DFT results

In3P2As in Imm2 | revTPSS | harmonic average of the effective mass of holes over crystal directions: 0.076 mₑ
CoNi3 in I4/mmm | PET-OMat-S (machine-learned potential) | volume per atom: 11 Å^3/atom
Sc3In2N5 in C2/m | PET-MAD-S 1.6 (machine-learned potential) | bulk modulus B_0: 198 GPa
SnGeO4 in P21/c | SevenNet-0+D3(BJ) (machine-learned potential) | formation energy: -1.8 eV/atom
PbGeCSi in R3m, V_C^{0}, 28-atom host supercell | AM05 | density of states within about 0.4 eV of the Fermi energy: 0.216 states/eV per atom
Nb2CN in R-3m, (10-10) surface, thickness t = 5.4 Å | DFT-PBE | density of states within about 0.2 eV of the Fermi energy: 0.462 states/eV per atom
CaFe2PAs in I4mm, (100) surface, thickness t = 3.9 Å | DFT (LDA) (remark: doubtful) | conduction band minimum below the vacuum level: 4.8 eV
NiFe in Pmma, (001) surface, thickness t = 12.9 Å | DFT-PBEsol | specific surface energy: 2.4 J/m²
ordered Zn0.25Cd0.75O in P-43m, V_Zn^{0}, 32-atom host supercell | DFT-r2SCAN (remark: doubtful: the moment doesn't fit the electron count, so bands are partly filled on this k-mesh) | total spin moment m_s of the cell: 1.774 μB | largest local magnetic moment (spin contribution): 0.201 μB
CoNi2Si6 in P-3m1, Pt_Ni, 1 in every 8 substituted | PET-OMat-S (machine-learned potential) | ΔE_sub: 0.0 eV
AgCoGaO3 in Pmn21 | DFT-r2SCAN | net magnetization: 0.5 μB/atom
ordered AlP0.8As0.2 in R3m | PET-OMAD-S+D3(BJ) (machine-learned potential) | formation energy: -0.5 eV/atom
ordered Ba0.5Sr0.5O in R-3m, (11-20) surface, thickness t = 7.6 Å | HSE06@PBE | valence band maximum below the vacuum level: 4.1 eV
ordered Hf0.8Ti0.2C in C2/m, Nb_Hf (site 2 of 2), 1 in every 12 substituted | MACE-MPA-0 (machine-learned potential) | ΔE_sub: 0.8 eV
Nb5SbO6 in I4/mmm | r2SCAN+rVV10 (remark: doubtful: the cell and its end members may not have kept one structure) | mixing energy relative to NbO and SbO in the Pm-3m structure: 66.58 meV per atom
SrGeTeS6 in P312, (11-20) surface, thickness t = 9.5 Å | DFT-PBE (remark: doubtful: the cells may differ in a second way, such as a distortion that only some of them made, so their differences needn't come from the stated change) | mean nearest-neighbour distance: 2.336 Å | film thickness t from the outermost nuclear positions: 9.362 Å | shortest nearest-neighbor distance: 2.009 Å
Nb4CN2 in I-4m2, N_i^{0}, 35-atom host supercell | r2SCAN+SOC | density of states within about 0.4 eV of the Fermi energy: 0.395 states/eV per atom
Si3CO8 in C2, V_O^{0} (site 1 of 4), 24-atom supercell, elemental reference states | DFT-PBE (remark: doubtful: it includes the strain energy of another functional's geometry) | E_f: 4.7 eV
LaTaO4 in P2/c, (010) surface, 11.3 Å film | DFT-PBEsol | valence band maximum below the vacuum level: 6.8 eV
BaSr2Ti3O9 in P-3m1, substitutional vanadium impurity at the Ti site (site 2 of 2), 1 in every 6 substituted | DFT-PBEsol (remark: doubtful) | total spin moment m_s of the cell: 0.500 μB | largest local magnetic moment (spin contribution): 0.334 μB
Pd2TeSe3 in P21 | PET-OMat-S (machine-learned potential) | formation energy: -0.3 eV/atom
IrPt2PdSi4 in Pm, Al_Si (site 4 of 4), x_Al = 6.25% | DFT-PBE | density of states within about 0.4 eV of the Fermi energy: 0.237 states/eV per atom
3C-SiC in F-43m, (110) surface, 14.0 Å thick hydrogen-passivated film | HSE06@PBE | valence band maximum below the vacuum level: 5.7 eV
WTiSe4 in P-6m2, V_Se^{0} (next to 3 Ti), 24-atom host supercell | DFT-PBEsol | density of states within about 0.4 eV of the Fermi energy: 0.309 states/eV per atom
WTiC2, film with its surfaces parallel to the (11-20) planes, slab thickness ca. 8 Å, Miller indices {110} in the underlying cubic lattice, Hf substitution at the outermost Ti positions | DFT-PBE | density of states within about 0.2 eV of the Fermi energy: 0.478 states/eV per atom
CaNiZnP2 in I-4m2, Pt_Ni, 1 in every 5 substituted | DFT-PBEsol | a: 3.884 Å | c-axis lattice parameter: 10.43 Å | mean dopant–neighbour distance over the 4 closest atoms: 2.511 Å | ΔV_atom/V_atom: 1.561 %
GaAl2As3 in I-4m2, (100) surface, thickness t = 4.0 Å | DFT-r2SCAN | valence band maximum below the vacuum level: 5.8 eV
In3AsSb2 in Imm2, S_Sb (site 1 of 2), -0.75% biaxial strain in the (100) plane (cubic {110}), 25% S substitution | DFT-PBEsol | a: 4.486 Å | lattice constant b: 4.468 Å | c-axis lattice parameter: 18.93 Å | mean dopant–neighbour distance over the 4 closest atoms: 2.664 Å | ΔV_atom/V_atom: -1.710 %
In3As2Sb in Imm2, (100) surface, thickness t = 8.9 Å | DFT-PBEsol | conduction band minimum below the vacuum level: 4.0 eV
ordered Mg0.5Zn0.5O in P-4m2, Ag_Mg, 1 in every 8 substituted | optB88-vdW+U | total spin moment m_s of the cell: 1 μB | largest local magnetic moment (spin contribution): 0.310 μB
HfSnSe3S in P1 | DFT-PBE | formation energy: -0.7 eV/atom
BaZnOS in Cmcm, Sr_Ba, 1 in every 8 substituted | vdW-DF-cx (remark: doubtful: it includes the strain energy of another functional's geometry) | ΔE_sub: 0.2 eV